DFT results

We ran HSE06 on r²SCAN geometries on an O atom (bonded to 2 In and 2 Zn; 3.05 Å from the defect) at an O vacancy (charge +2; the missing O was bonded to 1 In and 3 Zn; nearest metals Zn at 1.9 Å, In at 2.6 Å, Zn at 2.7 Å, Zn at 2.7 Å and Zn at 3.1 Å) in amorphous indium-zinc oxide (1:3 In:Zn) (remark: such values missed their lab check; a learned potential made the glass) and found that its C_Q (e²qQ/h) of ¹⁷O is -2.21 MHz.
We ran ωB97M-V/SMD//B3LYP-D4 on the third transition state in the aqueous cleavage of the In-O bond of In(OH)2(H2O)-OIn(OH)2(H2O) (a cluster model of In2O3) by H2SO4 (3 further explicit waters, etchant at 1 mol/L, its parts already together, a path on which the metal first binds the new group; at this point: In-O breaks) and found that its In–O(leaving group) Wiberg bond index is 0.04, its IAO-derived charge of the indium center is 1.59 e and its q_IAO(leaving O) is -0.75 e.
We ran rev-vdW-DF2 on Cu in place of one W atom 3.1 Å below the W(100) surface and found that its signed vertical distance of Cu above the clean slab's top atoms is -3.14 Å, its Cu displacement from the ideal lattice site is 0.08 Å, its nearest Cu–W separation is 2.67 Å, its q_Bader(Cu) is -0.20 e and its greatest distance moved by a host atom is 0.07 Å.
We ran HSE06 + Boltzmann transport with a constant mean free path on tetragonal LaIrIn₅ (space group No. 123) (r²SCAN geometry) (remark: the same calculation in r2SCAN missed its lab check) and found that its initial slope dρ_H/dB of the ordinary Hall resistivity for B ∥ a at 295 K (negative if electron-like) is 1.33 ×10⁻¹⁰ m³/C, its low-field ordinary Hall coefficient RH at 295 K for B ∥ c is -5.51 ×10⁻¹⁰ m³/C and its directional mean of the ordinary Hall coefficient for ωcτ ≪ 1 at 295 K (RH < 0 for electrons) is -0.949 ×10⁻¹⁰ m³/C.
We ran r²SCAN on interstitial F in amorphous In-Ga-Zn oxide (In:Ga:Zn = 2:1:1) (at a site where it rests at charge -1 as a fluoride ion, with F bonded to Ga at 1.99 Å, In at 2.19 Å, Fermi level at the conduction band minimum, against ½F2) (remark: a learned potential made the glass; not checked against measurements; one site in one model) and found that its formation energy at charge -1 is -2.99 eV.
When one Bi atom on free-standing monolayer 1H-MoTe2 with one Mo vacancy is calculated with r²SCAN+rVV10 (remark: not checked against measurements; leaving the opening costs more), the through-sheet diffusion barrier from the deepest site is 2.19 eV.
When Ti segregated at the Σ5 (310)[001] symmetric tilt grain boundary in fcc Cu (optimal segregation site, A = 0.81 nm² per solute atom) is calculated with r²SCAN, the nearest Cu neighbor distance of the Ti solute is 2.65 Å, the net atomic charge of the Ti solute (Bader) is 1.46 e, the Hirshfeld magnetic moment of the titanium solute is 0.41 μ_B and the Voronoi volume VV of solute Ti is 14.7 Å³.
We ran a collision-limit estimate on ωB97M(2)//PBE0-D3(BJ) on the gas-phase reaction GeEtCl3 → GeCl3 + Et (remark: not checked against measurements) and found that its log10 of an upper bound on the high-pressure rate constant in s⁻¹ at 200 °C is -16.5, its log10 of an upper bound on the high-pressure rate constant in s⁻¹ at 300 °C is -10.2 and its log10 of an upper bound on the high-pressure rate constant in s⁻¹ at 400 °C is -5.7.
We ran r²SCAN on r²SCAN+rVV10 geometries on a Si atom (in H4NSi; bonded to 2 H and N, and to N of the surface) of the adsorbed product of the step N-SiH2I* + NH3 → N-SiH2(NH2)* + HI (earlier: SiH2I2 binds at N-H and loses I as HI) on β-Si3N4(0001) with 6.0 NH2 and 6.0 NH per nm² (coverage 0.67 per nm²) (remark: the product may have lower forms) and found that its Bader charge on Si in the ground state is 2.88 e, its atoms-in-molecules (AIM) charge on Si with the core vacancy present and its charge counted is 2.47 e and its increase in the adsorbate's Bader electron population with the core hole (an overestimate of the charge transfer) is 0.35.
When the aqueous species CeCl(OH)(H₂O)₆⁺ (dodecahedral, doublet) is calculated with ωB97M-V/SMD//B3LYP-D4 with 12 explicit outer waters, the total charge on the outer waters from IAO population analysis is 0.18 e.
When the gas-phase abstraction CuI + CH3 → Cu + CH3I is calculated with ωB97X-D3(BJ), the ΔS_rxn at 298 K and 1 bar is -31.7 J/(mol K) and the ΔZPE of reaction is 17.4 kJ/mol.
We ran transition-state theory on rev-vdW-DF2//r²SCAN+rVV10 on the reaction [C6H15O3Si]* + HfCl4 → Cl* + [C6H15O3Si]HfCl3* at a full inhibitor layer of trimethoxy(propyl)silane (bound by Si(nPr)(OMe)3 → SiC6H15O3* + ½ H2; 1.9 per nm²) on bare Ru(0001) (1.57 nm² cell, gas at 10 Pa) (remark: not checked against measurements; from a constrained structure, not a true saddle; other bonds change too; the product can fall back, so it assumes a further step that takes 1 s; with estimated vibrations) and found that its log10 of net reaction events per site per second at 150 °C, disregarding competing reactions is -4.5, its log10 of net reaction events per site per second at 250 °C, disregarding competing reactions is -6.1 and its log10 of net reaction events per site per second at 350 °C, disregarding competing reactions is -7.2.
We ran harmonic transition-state theory on RPBE//rev-vdW-DF2 on CH₃NH₂* → CH₂NH₂* + H* on the Si-terminated NbSi₂(101̄2) surface and found that its log10(k_rev/s⁻¹) at 300 °C, per site at unit coverages is -0.9 and its log₁₀ of the surface reaction probability per collision from the gas phase at 300 °C is -14.2.
When a C atom (in C11H25HfN3; bonded to 3 H and N; 3.5 Å above the adsorbate-free surface's top heavy atom) of reacted HfCp(NMe2)3 (turned into C11H25HfN3 (with H2 from the slab, on O)) on α-quartz SiO₂(0001) surface at a geminal hydroxyl coverage of 9.7 nm⁻² (adsorbate coverage of 0.70 per nm²) is calculated with HSE06 ΔSCF on r²SCAN+rVV10 geometries (remark: not checked against measurements; other products may be lower), the C 1s binding energy shift vs. C bound to 3 H and N in HfCp(NMe2)3 vapor is 1.67 eV.
We ran r²SCAN on an In atom (neighbours O at 2.09, 2.11, 2.19, 2.23 and 2.36 Å; nearest metal Ga at 2.90 Å; 2.26 Å from the defect) at an O vacancy (charge +2; the missing O was bonded to 1 In, 1 Ga and 2 Zn; nearest metals In at 2.3 Å, Zn at 2.4 Å, Zn at 2.5 Å, Ga at 2.8 Å and Zn at 3.4 Å) in amorphous InGaZnO₄ with a low mass density of 5.24 g cm⁻³ (remark: such values missed their lab check, which had only other elements; a learned potential made the glass) and found that its ¹¹⁵In NMR quadrupolar coupling parameter C_Q is 287 MHz and its asymmetry parameter η of the electric field gradient tensor is 0.44.
We ran B2GP-PLYP-D3(BJ)//ωB97X-D3(BJ) on the gas-phase dissociative electron attachment e⁻ + SiOI2 → SiI2 + O⁻ (remark: not checked against measurements) and found that its thermochemical threshold Eth(0 K) is 4.14 eV.